1. AlBiSc2O6 (R3): SevenNet-0 (machine-learned potential) enthalpy of formation -2.77 eV/atom
2. BiSbAsPO10 (P1): GGA-PBE average distance d_avg from P to the 4 nearest atoms 1.567 Å
3. Ni2GeSi (P21/m), (010) surface, 3.4 Å film: DFT-LDA (remark: doubtful: it includes the strain energy of another functional's geometry) surface formation energy 1.71 J/m²
4. SnGe2SeTe2 (P3m1), S_{Se}, sublattice concentration 1/4: DFT-LDA calculated largest E_g near the Fermi energy 0.313 eV, calculated electronic gap between occupied and empty levels 0.313 eV
5. Cu9Au2Pt (P-3m1), (0001)-oriented surface, 12.8 Å thick film: GGA-PBE (remark: doubtful) electronic DOS in a window of about ±0.2 eV centered on the Fermi energy 0.272 states/eV per atom
6. V2Mo8Ge3Si3 (C2), neutral Ge-on-Si antisite (next to 2 Ge and 8 Mo), 32-atom cell, from the pure elements: r2SCAN+rVV10 (remark: doubtful: it includes the strain energy of another functional's geometry) E_form 0.78 eV
7. ordered Ge1.5Si1.5N4 (P-6), Sb_{Si}, sublattice concentration 1/6: MACE-MPA-0 (machine-learned potential) substitution energy E_sub 5.31 eV
8. MnP-type nickel germanide, (0 1 0)-oriented surface, 6.9 Å thick film: GGA-PBEsol vacuum work function 4.68 eV
9. SnGe2O6 (C2), Bi_{Sn}, sublattice concentration 1/4: RPBE net magnetic moment of the simulation cell (spin only) 1 μB, highest spin moment of any atom 0.184 μB
10. cubic gallium nitride, C_{N}, sublattice concentration 1/16: GGA-PBE cell length a 4.559 Å, ⟨d_NN⟩ (dopant site, 4-fold coordination) 1.969 Å, relative change in mean atomic volume 0.666 %
11. Ta2S5 (Pmmn), (010) surface, 21.9 Å film: PW91 calculated band gap E_g 0.00 eV
12. WTaC (P3m1): GGA-PBEsol cell volume per atom 12.9 A^3/atom
13. WSnO5 (Pmc21): r²SCAN (remark: doubtful) calculated band gap E_g 1.79 eV
14. TiBaSi3O9 (P-6c2), neutral Li_{i}, 28-atom host supercell: r²SCAN calculated largest E_g near the Fermi energy 3.652 eV, calculated electronic gap between occupied and empty levels 0.163 eV
15. ZnMg2O3 (P-1), neutral v_{O} (site 2 of 4), 24-site supercell, all Δμ = 0 relative to the elemental phases: SevenNet-l3i5 (machine-learned potential) E_form 6.05 eV
16. delta-SnAu (P63/mmc), (11-20)-oriented surface, 6.5 Å thick film: GGA-PBEsol vacuum work function 4.43 eV
17. Ta2PdS4Se2 (Cm), ultrathin sheet, 2 monolayers: PBE+D3(BJ) average nearest-neighbor distance 2.434 Å, vertical distance between the top and bottom atoms 9.720 Å, average interlayer distance d 5.904 Å
18. HfSeTe (P3m1), ultrathin sheet, layer count 1: PBE+D3(BJ) vacuum work function 4.77 eV
19. ScYN2 (C2/m), C_{N} (next to 2 Sc and 4 Y), 25% C-doped: rSCAN (remark: doubtful) net magnetic moment of the simulation cell (spin only) 0.436 μB, highest spin moment of any atom 0.158 μB
20. W2MoReS8 (Pmm2), neutral W vacancy (site 1 of 2), 24-atom cell: PBE+D3(BJ) (remark: doubtful) electronic DOS in a window of about ±0.4 eV centered on the Fermi energy 0.545 states/eV per atom
21. W2MoSi6 (C222): SevenNet-0 (machine-learned potential) Hill-averaged shear modulus G_H 41.17 GPa, E_VRH 115.8 GPa, ν (Hill average) 0.407, polycrystalline P-wave velocity 5.533 km/s, polycrystalline shear wave velocity 2.193 km/s, θ_D from the mean sound velocity 309.7 K
22. PdCo6 (C2/m), (1 0 0)-oriented surface, 11.7 Å thick film: GGA-PBEsol vacuum work function 4.44 eV
23. rock-salt InN (Fm-3m), Si substituting for N, 25% Si: WC (remark: doubtful) electronic DOS in a window of about ±0.4 eV centered on the Fermi energy 0.469 states/eV per atom
24. Pb6SiO8 (P63mc), neutral Si_{i}, 30-atom host supercell: HSE06@PBE calculated electronic gap between occupied and empty levels 0.984 eV
25. TaGeSi (P3212): r²SCAN (remark: doubtful) electronic DOS in a window of about ±0.2 eV centered on the Fermi energy 0.339 states/eV per atom
26. TaTiGe2Si2 (C2): optB86b-vdW electronic DOS in a window of about ±0.2 eV centered on the Fermi energy 0.305 states/eV per atom
27. SnO2 (tin dioxide) (P3221), (0001)-oriented surface, 6.3 Å thick film: HSE06@PBE electron affinity 6.18 eV [experiment: SnO2 (P42/mnm): electron affinity 4.3 eV]
28. In4Se3S (P3m1), neutral S-on-Se antisite (site 2 of 3), 32-atom cell, from the pure elements: vdW-DF-cx (remark: doubtful: it includes the strain energy of another functional's geometry) E_form -0.21 eV
29. ordered Sc0.4In0.2Al0.4N (R3m): PBE0 calculated largest E_g near the Fermi energy 2.689 eV, calculated electronic gap between occupied and empty levels 2.689 eV
30. NiAs-type chromium antimonide (P63/mmc), (10-10)-oriented surface, 10.3 Å thick film: GGA-PBEsol vacuum work function 4.86 eV
31. ReMoS2Te2 (Imm2), neutral v_{S} (next to 1 Mo and 2 Re), 24-site supercell, all Δμ = 0 relative to the elemental phases: PET-MAD-S 1.6 (machine-learned potential) E_form 3.47 eV
32. RhLaGe3 (I4mm), (1 0 0)-oriented surface, 4.4 Å thick film: DFT-LDA vacuum work function 4.42 eV